Calculated properties

TASK predicts that the (101) face of tetragonal PuIn (space group P4/mmm, No. 123) (thickness t = 10.5 Å) has a net magnetic moment of 3.00 μB per atom.